Compound & System & Functional & Remark & Shortest O–Ta bond length [Å] & d_max(O–Ta) [Å] & Length of the O-Ta bond to the adsorbed species [Å] \\
\hline
a-Ta2O5 with OH coverage of 4.7 nm⁻² & surface O atom (bonded to 2 Ta, and to Ta of the adsorbate; 1.9 Å below the adsorbate-free surface's top heavy atom) beside the adsorbed product of the step O-Ta(NMe2)4* + H2O → O-Ta(NMe2)3(OH)* + HNMe2 (earlier: Ta(NMe2)5 binds at O-H and loses NMe2 as HNMe2), surface coverage 0.79 nm⁻² & r2SCAN+rVV10 & one small patch, and a learned potential made the glass; the surface is metastable, as it has a lower form; the product may have lower forms & 1.99 & 2.14 & 2.07 \\